Calculated properties

According to LAK ΔSCF on r2SCAN geometries, a Zn atom (with a share of the trapped electrons; neighbours O at 1.85, 2.08 and 2.13 Å; nearest metal In at 2.53 Å; 4.87 Å from the defect) at interstitial H (charge -1; as a hydroxyl; nearest metals Zn at 2.1 Å, Ga at 2.3 Å, Ga at 2.5 Å, In at 2.9 Å and In at 3.2 Å) in a-InGaZnO₄ model prepared by cooling at 270 K/ps (remark: not checked against measurements; a learned potential made the glass; metals trap two of the electrons, and in HSE06 such forms are almost never as stable as charge +1; includes a lasting rearrangement of the glass; without the cell's charged background, about 0.2 eV higher per unit of positive charge) has a Zn 2p XPS binding energy shift vs. the mean over Zn atoms in the defect-free film of 0.35 eV.